DFT results

Formula; Symmetry; System; Theory; Surface energy σ [J/m2]
Sc3SbS; C2/c; (101) surface; r2SCAN; 0.81